Calculated properties

crystal & symmetry & case & method & remark & result & experiment \\
\hline
CsICl6 & R-3m & - & PET-OMat-S (machine-learned potential) & - & cell volume per atom 36.6 Å^3/atom & - \\
Hf2SSe3 & #11 & two-dimensional (2D) nanosheet, thickness of 2 layers & TASK & - & electron affinity (EA) 4.58 eV & - \\
AlNi2Pt6 & #12 & (001) facet, 7.7 Å thick film & DFT (PBEsol) & - & work function Φ 5.35 eV & - \\
GaRh2YSi & #129 & Zr_Y, 1 out of 8 & DFT (r2SCAN) & - & lattice parameter a 4.015 Å; c-axis lattice parameter 10.42 Å; doped-site bond distance d_avg, averaged over the 16 nearest neighbours 3.139 Å; volume change per atom -0.758 % & - \\
YbAuSb & P63mc & (10-10) surface, 12.1 Å film & SCAN+rVV10 & doubtful: it includes the strain energy of another functional's geometry & surface energy per unit area 1.22 J m-2 & - \\
LiF2H & #166 & V_Li[0], 32-atom simulation cell & mBEEF & - & total spin moment ms of the cell 1 μ_B; largest local magnetic moment (spin contribution) 0.133 μ_B & - \\
copper indium diselenide & #121 & - & PET-MAD-S 1.6 (machine-learned potential) & - & ΔHf -0.47 eV per atom & CuInSe2 (I-42d): formation enthalpy -200 kJ/mol \\
Cr3Ta4C7 & #146 & F_C (site 3 of 3), F doping level: 7.14% & hybrid DFT (HSE06) & - & electronic density of states near the Fermi level (within about 0.4 eV) 0.179 states/eV per atom; near-EF spin polarization -7.59 %; total spin moment ms of the cell 13.24 μ_B; largest local magnetic moment (spin contribution) 2.484 μ_B & - \\